First-principles data

| Formula | System | Theory | Remark | Oxygen-17 quadrupolar coupling C_Q [MHz] | Electric field gradient asymmetry parameter |
|---|---|---|---|---|---|
| amorphous InGaZnO4 of low density (5.24 g/cm³) | O atom (bonded to 1 In and 2 Ga; 3.07 Å from the defect) at interstitial H (charge -1; as H on metal; nearest metals In at 1.8 Å, In at 1.9 Å, Zn at 2.6 Å, Ga at 2.8 Å and In at 3.4 Å) | r²SCAN | such values missed their lab check; a learned potential made the glass; usually not the lowest form at this charge; includes a lasting rearrangement of the glass; the sign means little, as η is near 1 | -4.95 | 0.95 |